crystal & space group & method & calculated min. direct gap minus E$_g$ (TASK mGGA) [eV] \\
\hline
silver gallium disulfide (AgGaS$_2$) & Pmc2$_1$, #26 & TASK & 0.00 \\
CaTi$_2$O$_5$ & Cmcm, #63 & TASK & 0.05 \\
Y$_2$TiS$_5$ & Pbam, #55 & TASK & 0.00 \\
GaSi$_2$P & R3m, #160 & TASK & 0.58 \\
AgGaSeS & Cc, #9 & TASK & 0.00 \\
Ag3In4AsS6 & R3 & TASK & 0.00 \\
barium diselenide (BaSe$_2$) & P6$_3$/mmc, #194 & TASK & 0.06 \\
B-ditantalum pentoxide & C2/c, #15 & TASK & 0.19 \\
Ge$_4$CO$_6$ & F$\bar{4}$3m, #216 & TASK & 0.00 \\
YSb3Se6 & P21/c & TASK & 0.07 \\
SC16 gallium monoarsenide & Pa$\bar{3}$, #205 & TASK & 0.00 \\
MgBeSe$_2$ & P3m1, #156 & TASK & 0.30 \\
NaScTiO4 & Pnma & TASK & 0.00 \\
CaAgTeF & P4/nmm & TASK & 0.00 \\
ScAlCO & P63mc & TASK & 1.27 \\
ZnSn$_2$TeO$_8$ & C2/m, #12 & TASK & 0.00 \\
ZnAl$_4$As$_4$Se & R3m, #160 & TASK & 0.55 \\
Ga3AsS3 & Pmm2 & TASK & 0.00 \\
LiAgGa2S4 & I-4 & TASK & 0.03 \\
Ti$_6$Sn$_7$O$_{26}$ & P2$_1$/c, #14 & TASK & 0.00 \\
CsKPdP$_2$ & Cmcm, #63 & TASK & 0.06 \\
Rb$_2$TiAl$_2$P$_4$ & P4$_2$/mcm, #132 & TASK & 0.09 \\
Li$_4$YZnP$_3$ & R3m, #160 & TASK & 0.88 \\
Be$_2$B$_2$O$_5$ & C2, #5 & TASK & 0.42 \\